Simulation summary

Task: estimate the PBEsol result for a neutral missing Nb atom in trigonal NbHfN2 [P3m1, no. 156] (36 atoms/cell) (remark: doubtful: the average over energy may be far from the value at the Fermi level itself, and can even change the other way).
Answer: density of states within about 0.4 eV of the Fermi level 0.341 states/eV per atom